Ag2Cu4Ni3Sn3 (space group P3m1, No. 156)
functional: MS-B86bl
calculated band gap: 0.0 eV